Computed values

Y2In3NpTe6 (space group C2/m, No. 12) was studied in r2SCAN+rVV10, where its conduction-band effective mass equals 0.62 m0.

Within r2SCAN+U+rVV10, NaMnInBr4 (space group P21/m, No. 11) is found to have a conduction-band effective mass of 1.10 m0.